Compound, Symmetry, Case, Functional, Remark, Result, measured
monoclinic ordered Li2SrGe0.8Si0.2O4, #5, -, DFT-r2SCAN, -, G 55 GPa; modulus of elasticity 137 GPa, -
hexagonal Y3Sc3MoSb2, #189, -, DFT-r2SCAN, -, G 46 GPa; modulus of elasticity 113 GPa, -
cubic Bi2MgTe4, #227, -, r²SCAN+rVV10, -, formation energy from the elements -0.42 eV/atom, -
GaGeAsO6, P312, atoms: as cut, G₀W₀@r²SCAN, -, theoretical Eg^QP (G₀W₀) 4.50 eV, -
rhombohedral PbCdS2, #166, -, DD-r²SCANH with spin-orbit coupling, -, DD-r2SCANH minimum direct gap minus fundamental gap 0.23 eV, -
rhombohedral Th2CdZnAs2N2, #166, -, DFT-HSE06, -, HSE06 frequency of the strongest IR mode 320 cm⁻¹; maximum IR mode intensity calculated with HSE06 4901 km/mol per formula unit; volume-normalized sum of all IR mode intensities calculated with HSE06 65.06 km/mol per Å³; fraction of the total IR intensity in the strongest line (HSE06) 47 %; HSE06 maximum zone-center phonon frequency without the non-analytical term correction 641 cm⁻¹, -
monoclinic CaBi2MgCdI2Br10, #5, -, DFT-r2SCAN, -, cell volume per atom 35.4 Å3/atom, -
hexagonal CsIr3O6, #176, -, DFT-r2SCAN, the magnetic order is undecided, maximum local moment m_max 0.11 μ_B; magnetization 0.04 T; abs(P(EF)) 34 %; FM stabilisation energy against the most favourable competing order 0.0 meV per magnetic atom, -
orthorhombic BaTa2S4, #57, -, r²SCAN+rVV10, -, cell volume per atom 21.9 Å3/atom, -
monoclinic ordered Mg0.5Cd0.5Te0.75Se0.25, #5, -, r²SCAN+rVV10, -, cell volume per atom 32.1 Å3/atom, -
hexagonal TaWSi4, #181, (0001) slab, DFT-r2SCAN, -, surface energy per unit area 2.28 J m-2, -
ScAlF6, Fm-3m, -, "derived from r²SCAN, and from the RPA on the lowest face (on RPBE's orbitals, with r²SCAN's relaxation)", -, "KIc (Griffith, RPA) 0.47 MPa √m", -
TaVO5, P4/n, (001) surface, the study of adsorption in HSE06 (starting from r²SCAN's structures), -, HSE06 adsorption energy of OH 2.58 eV, -
monoclinic Na2HfTe3, #12, -, r²SCAN+rVV10, -, cell volume per atom 29.2 Å3/atom, -
cubic ZnIn2Se4 (zinc indium selenide), #227, -, r²SCAN+rVV10, -, theoretical density 5.91 g/cc; energy relative to competing phases 27 meV/atom; cohesive energy per atom 3.24 eV/atom, "ZnIn2Se4 (defect chalcopyrite, I-4): density 5.44 g/cm³"
rhombohedral praseodymium orthoaluminate, -, -, DFT-r2SCAN, -, formation energy from the elements -3.56 eV/atom, -